Computed values

CsCrSO₆ (space group P312, no. 149), 120° spiral magnetic order
functional: DFT (PBEsol)
theoretical band gap: 0.35 eV

C₁₆H₁₁IO (space group P1, no. 1)
functional: PBEsol0
theoretical band gap: 3.68 eV

Ag₇Zn₃ (space group C2/m, no. 12), -1% biaxial strain parallel to (001)
functional: HSE06 hybrid DFT
theoretical band gap: 0.00 eV

Cs4PtO4 (space group C2/m)
functional: TPSS
theoretical band gap: 0.00 eV

Sn₄GeS₄Se₆ (space group P3m1, no. 156), uniaxial strain ∥ [0001]: +3.6%
functional: OFR2
remark: doubtful: the gap is so narrow that the bands may be crossed or inverted
theoretical band gap: 0.06 eV

MgSnF₆ (space group Fm3̄m, no. 225), in the unit cell of MgTiF₆
functional: HSE06 hybrid DFT
theoretical band gap: 8.01 eV

ordered In₀.₇₅Ga₀.₂₅S (space group Cm, no. 8), +1% biaxial strain parallel to (100)
functional: DFT-LDA
theoretical band gap: 0.50 eV

TiNbInC (space group P3̄m1, no. 164)
functional: r2SCAN meta-GGA
theoretical band gap: 0.00 eV

Fe₃Co₃Pd₄ (space group P3m1, no. 156)
functional: HSE12s
theoretical band gap: 0.00 eV

C₄H₆O₂ (space group P2₁/c, no. 14)
functional: HSE06+D3
theoretical band gap: 6.85 eV

Ru₃ZnSi₂ (space group P4/mmm, no. 123), under an applied pressure of 12 GPa
functional: DFT (PBEsol)
theoretical band gap: 0.00 eV

Ni₆InGaN (space group P4/nmm, no. 129)
functional: SCAN+rVV10
theoretical band gap: 0.00 eV

PtAgF₆ (space group C2/m, no. 12)
functional: r2SCAN meta-GGA
theoretical band gap: 0.00 eV

CoPdNi₄ (space group C2/m, no. 12), uniaxial strain ∥ [100]: -3%
functional: HSE06 hybrid DFT
theoretical band gap: 0.00 eV

Cu₂ZnSiS₂Se₂ (space group Fmm2, no. 42), under an applied pressure of 8 GPa
functional: MS2
theoretical band gap: 1.46 eV

BaCuAs (space group I4₁md, no. 109)
functional: TASK
theoretical band gap: 0.61 eV

ordered HgS₀.₁₂₅Se₀.₈₇₅ (space group P3m1, no. 156), in the unit cell of Cd₈SSe₇
functional: HSE06 hybrid DFT
theoretical band gap: 0.00 eV

AlGaSSe₂ (space group Imm2, no. 44)
functional: HSE06 hybrid DFT
theoretical band gap: 2.91 eV

Rb₄HfSe₄ (space group I4̄2m, no. 121), under biaxial strain of +2.25% in the (001) plane, other dimensions fixed
functional: RS-DDH
theoretical band gap: 4.23 eV

AsFCl2 (space group Cm)
functional: DD-RSH-CAM
theoretical band gap: 6.21 eV

Sc2In3Ga2N7 (space group I4mm), at 4 GPa
functional: HSE06 hybrid DFT
theoretical band gap: 1.13 eV

Mg2CrTaN4 (space group P2/m), +1.5% uniaxial strain along [100], other dimensions held
functional: HSE06 hybrid DFT
theoretical band gap: 1.64 eV

CoNi₅ (space group Cmmm, no. 65)
functional: DFT (PBEsol)
theoretical band gap: 0.00 eV

Sr₂HfTiSe₆ (space group P4mm, no. 99)
functional: HSE06 hybrid DFT
theoretical band gap: 0.00 eV

Mg₂TaO₃ (space group P3̄m1, no. 164)
functional: sX-LDA
theoretical band gap: 0.00 eV

BaYSi4 (space group P6/mmm)
functional: DFT (PBEsol)
theoretical band gap: 0.00 eV

Co₂CuIn₂ (space group I4/mmm, no. 139), uniaxial strain ∥ [100]: -2.4%
functional: r2SCAN meta-GGA
theoretical band gap: 0.00 eV

Ca2RuO4 (space group Cmce), at 12 GPa
functional: HSE06 hybrid DFT
theoretical band gap: 0.00 eV

LiCa₂AgCl₆ (space group R3, no. 146), +1% biaxial strain parallel to (0001)
functional: rSCAN
theoretical band gap: 4.21 eV

AgHg₂GaSe₂S₂ (space group P1, no. 1), in the unit cell of AgHg₂InSe₂S₂
functional: B1WC
theoretical band gap: 0.71 eV

orthorhombic Ta₃N₅
functional: HSE06@PBE
theoretical band gap: 2.45 eV

Sr₂CdPBi (space group P2₁/m, no. 11)
functional: r²SCAN+SOC
theoretical band gap: 0.32 eV